Computed values

Task: estimate the PBEsol result for LaH3 (Fm-3m).
Answer: formation energy per atom -0.6 eV/atom

Q: What does PBE give for hexagonal Hf$_{3}$MoN$_{4}$ (P$\bar{6}$m2)?
A: The formation energy per atom is -1.3 eV/atom.

Task: estimate the vdW-DF result for tetragonal MoNRu (P4/nmm) (remark: doubtful: it includes the strain energy of another functional's geometry).
Answer: formation energy per atom -0.2 eV/atom

Q: What does PBE+SOC give for cubic AgNb$_{3}$ (Pm$\bar{3}$m)?
A: The formation energy per atom is 0.2 eV/atom.